Computed values

Formula  Space group  Method  E_form [eV per atom]
InSb3S6  Cmc21  PET-OMat-S+D3(BJ) (machine-learned potential)  -0.36